{"compound": "strontium indium phosphide (Sr₃In₂P₄)", "space_group": "Pnnm", "method": "Boltzmann equation in r2SCAN", "fractional contribution of intermode tunnelling to κ_ph at T = 300 K from the phonon Boltzmann equation in r2SCAN [%]": 4.53, "max-to-min anisotropy ratio of the phonon thermal conductivity at 300 K from r²SCAN BTE calculations": 2.32, "smallest principal value of the lattice thermal conductivity tensor at 300 K calculated with the r²SCAN functional [W m-1 K-1]": 1.95, "mean relative phonon linewidth at 300 K (BTE, r2SCAN) [%]": 1.70, "mean κ_lat at T = 300 K obtained by solving the phonon Boltzmann equation with r2SCAN force constants [W m-1 K-1]": 2.81}
{"compound": "InSb₂Te₄", "space_group": "R-3m", "method": "r2SCAN+rVV10", "ratio of the two largest principal plasma energies (smaller/larger)": 1, "solar absorptivity of a planar surface [%]": 38, "visible light transmittance of a film 10 nm thick [%]": 11, "Q_LSP (−ε′/ε″) at 633 nm": 0.00, "reflectance (633 nm) [%]": 59, "ΔR between polarizations at 633 nm [points]": 4}
{"compound": "Mn5Ga2Si", "space_group": "I4/mmm", "method": "DFT-r2SCAN", "D_calc [g cm⁻³]": 7.15, "signed distance to the hull of all other phases (positive above) [meV/atom]": 47, "atomization energy per atom [eV atom⁻¹]": 3.52, "N(E_F) [per eV per atom]": 0.45}
{"compound": "bismuth tantalum oxide (Bi₄Ta₂O₁₁)", "space_group": "P-1", "method": "Boltzmann equation in r2SCAN", "fractional contribution of intermode tunnelling to κ_ph at T = 300 K from the phonon Boltzmann equation in r2SCAN [%]": 50.65, "max-to-min anisotropy ratio of the phonon thermal conductivity at 300 K from r²SCAN BTE calculations": 1.59, "lowest principal lattice thermal conductivity at 300 K from the phonon Boltzmann equation with r2SCAN force constants [W m-1 K-1]": 1.20, "mean relative phonon linewidth at 300 K (BTE, r2SCAN) [%]": 6.10, "lattice thermal conductivity (κ_xx + κ_yy + κ_zz)/3 at 300 K in r2SCAN [W m-1 K-1]": 1.55}
{"compound": "sodium lithium telluride (NaLiTe)", "space_group": "Pnma", "method": "an independent-particle absorption spectrum (r2SCAN, shifted to HSE06's gap)", "reciprocal dispersive power": 11.0, "absorption onset (α = 1 μm⁻¹) [eV]": 3.25, "independent-particle birefringence Δn in the long-wavelength limit": 0.007, "difference in optical absorption threshold between polarizations [eV]": 0.13, "zero-frequency IPA refractive index n(0)": 2.25, "independent-particle electronic dielectric constant": 5.05}
{"compound": "skutterudite SrRu₄Sb₁₂ (110) surface", "method": "DFT-r2SCAN", "specific surface energy [J/m^2]": 0.98}
{"compound": "silver beryllium tin sulfide (Ag₂BeSnS₄)", "space_group": "I-42m", "method": "G0W0@r2SCAN", "G0W0 Fermi surface complexity factor for holes": 2.2, "hole mass m_h at the G_0W_0 level (min. over directions) [m₀]": 0.70, "one-shot GW effective mass of holes in the heaviest direction [m₀]": 0.92, "assured p-type complexity factor calculated with G0W0": 2.1, "assured G0W0 hole DOS effective mass [m₀]": 1.35}
{"compound": "CuGa3As2Se2", "space_group": "P-4m2", "method": "Boltzmann equation in the hybrid HSE06", "fractional contribution of the wave-like channel to κ_ph at T = 300 K (BTE, HSE06 force constants) [%]": 1.00, "κ_L,max/κ_L,min at 300 K (HSE06, BTE)": 1.90, "HSE06 Boltzmann-transport lattice thermal conductivity κ_l along the poorest-conducting direction at 300 K [W m-1 K-1]": 6.09, "HSE06 mean relative line width of the phonon modes at 300 K from the Peierls-Boltzmann equation [%]": 1.23, "orientation-averaged phonon thermal conductivity at 300 K calculated with the HSE06 hybrid functional [W m-1 K-1]": 9.75}
{"compound": "lithium beryllium phosphide (LiBe₄P₃)", "space_group": "R-3m", "system": "temperature: 300", "method": "Boltzmann equation in the hybrid HSE06", "HSE06 mean relative line width of the phonon modes at 300 K from the Peierls-Boltzmann equation [%]": 15.87}
{"compound": "Dy6Fe2In", "space_group": "Immm", "method": "DFT-r2SCAN", "remark": "4f moments left out; the magnetic order is undecided", "largest atom-resolved magnetic moment [μ_B]": 2.39, "saturation magnetic polarisation J_s [T]": 0.11, "magnitude of the spin polarisation P at the Fermi energy [%]": 24, "lowest energy among non-FM spin configurations, referenced to FM [meV per magnetic atom]": 1}
{"compound": "fcc Ca", "space_group": "Fm-3m", "method": "DFT-r2SCAN", "magnetization M [Bohr magnetons per atom]": 0.00}
{"compound": "CaLaMnNbO₆ (10-1) surface", "space_group": "Pc", "method": "r2SCAN+U", "specific surface energy [J/m^2]": 1.21}
{"compound": "zincblende AlSb", "method": "DFT-HSE06", "calculated band-gap energy [eV]": 1.78, "experiment": "band gap 1.65 eV (indirect)"}
{"compound": "Cu2CdGeSe2S2", "space_group": "C2", "method": "DFT-HSE06", "calculated min. direct gap [eV]": 1.20, "calculated band gap with SOC [eV]": 1.18}
{"compound": "yttrium nickel boride (Y₂NiB₁₀)", "space_group": "Pbam", "method": "DFT-r2SCAN", "formation energy [eV atom⁻¹]": -0.58}
{"compound": "(CH3NH3)2HgI4", "space_group": "Cmce", "method": "HSE06+D3", "formation energy [eV atom⁻¹]": -0.35}
{"compound": "dolomite-type BaTi(BO3)2", "space_group": "R-3", "method": "DD-r2SCANH with spin-orbit coupling", "DD-r²SCANH direct–fundamental gap difference E_g,dir − E_g [eV]": 0.00}
{"compound": "GdFeO3-type SrRuO₃", "method": "DFT-r2SCAN", "1/α at 30.4 nm (TDDFT) [nm]": 13.1, "1/α at 58.4 nm (TDDFT) [nm]": 8.3, "R(30.4 nm) from TDDFT [%]": 2.51, "R(58.4 nm) from TDDFT [%]": 6.8}
{"compound": "HgGa4Sb4Te", "space_group": "Cm", "method": "DFT-HSE06", "magnetization M [Bohr magnetons per atom]": 0.00}
{"compound": "Sc2Ni2Cd3", "space_group": "Cmmm", "method": "DFT-r2SCAN", "formation energy [eV atom⁻¹]": -0.34}
{"compound": "barium niobium oxide (BaNb₂O₆)", "space_group": "Pbam", "method": "DFT-r2SCAN", "formation energy [eV atom⁻¹]": -3.12}
{"compound": "lanthanum iridium germanide (La₂Ir₃Ge₅)", "space_group": "Ibam", "method": "DFT-r2SCAN", "D_calc [g cm⁻³]": 10.66, "signed distance to the hull of all other phases (positive above) [meV/atom]": -12, "atomization energy per atom [eV atom⁻¹]": 5.69, "N(E_F) [per eV per atom]": 0.36}
{"compound": "titanium gallium boride (Ti₅Ga₃B)", "space_group": "P6₃/mcm", "system": "(0001)-oriented surface", "method": "DFT-r2SCAN", "specific surface energy [J/m^2]": 2.05}
{"compound": "silver copper aluminum selenide (AgCuAl₂Se₄)", "space_group": "I-42m", "method": "Boltzmann equation in the hybrid HSE06", "fractional contribution of the wave-like channel to κ_ph at T = 300 K (BTE, HSE06 force constants) [%]": 4.43, "κ_L,max/κ_L,min at 300 K (HSE06, BTE)": 1.36, "HSE06 Boltzmann-transport lattice thermal conductivity κ_l along the poorest-conducting direction at 300 K [W m-1 K-1]": 2.21, "HSE06 mean relative line width of the phonon modes at 300 K from the Peierls-Boltzmann equation [%]": 2.92, "orientation-averaged phonon thermal conductivity at 300 K calculated with the HSE06 hybrid functional [W m-1 K-1]": 2.74}
{"compound": "thallium magnesium fluoride (Tl₂MgF₄)", "space_group": "I4/mmm", "method": "DFT-HSE06", "calculated band-gap energy [eV]": 4.70}
{"compound": "intermetallic ScMg₂Rh₃", "space_group": "P4/mmm", "system": "spin-orbit: if heavy", "method": "DFT-r2SCAN", "phonon-limited electrical resistivity at 300 K in the lowest-resistivity direction [micro-ohm cm]": 4.29, "electrical resistivity anisotropy ratio (max/min)": 1.05, "phonon-limited resistivity at 77 K from the Ziman formula (r2SCAN, including any spin-orbit correction) [micro-ohm cm]": 0.71, "(1/ρ)(dρ/dT) of the phonon-limited resistivity at 300 K in r2SCAN with any SOC correction [% per K]": 0.363, "Drude relaxation time at 300 K (r2SCAN, with any spin-orbit correction) [fs]": 30.5, "ω_p (r2SCAN + SOC correction, if any) [eV]": 6.02}
{"compound": "lithium strontium arsenide (LiSrAs)", "space_group": "Pnma", "method": "a fit to the RPA's screening (on r2SCAN's bands)", "screening wave vector [Å⁻¹]": 1.17}
{"compound": "intermetallic Mn₂CoAl", "space_group": "F-43m", "method": "DFT-r2SCAN", "shear modulus μ [GPa]": 93, "modulus of elasticity [GPa]": 216}
{"compound": "Nb2C", "space_group": "Pbcn", "system": "spin-orbit: if heavy", "method": "isotropic Eliashberg theory in r2SCAN", "isotropic Eliashberg T_c [K]": 0.1}
{"compound": "ZnMnAl4S8", "space_group": "P-4", "method": "r2SCAN+rVV10", "D_calc [g cm⁻³]": 2.75, "signed distance to the hull of all other phases (positive above) [meV/atom]": 22, "atomization energy per atom [eV atom⁻¹]": 4.41}
{"compound": "neodymium bismuth aluminum oxide (NdBiAl₂O₆)", "space_group": "R3", "system": "gap: G0W0", "method": "derived from HSE06, and from the Bethe-Salpeter equation (on r2SCAN's bands, from G0W0's gap), with any spin-orbit correction", "lowest bright exciton energy (incl. any SOC shift) [eV]": 4.18}
{"compound": "LaGaTe2", "space_group": "P21/m", "method": "r2SCAN+rVV10", "lattice thermal conductivity along the a axis at 300 K from the Boltzmann transport equation with r2SCAN [W m-1 K-1]": 1.06, "r2SCAN lattice thermal conductivity κ_L in the b direction at 300 K from the phonon Boltzmann equation [W m-1 K-1]": 0.99, "phonon thermal conductivity along the c axis at 300 K from r2SCAN Boltzmann transport calculations [W m-1 K-1]": 1.06, "phonon mean free path at which the normalized cumulative κ_L reaches 0.5 (BTE with r2SCAN, T = 300 K) [nm]": 29.7, "directionally averaged lattice thermal conductivity κ_l at 300 K for a monoisotopic composition (Peierls–Boltzmann equation, r2SCAN) [W m-1 K-1]": 1.04, "4-phonon to total scattering rate ratio for heat-carrying modes (phonon BTE, r2SCAN, 300 K) [%]": 25.4}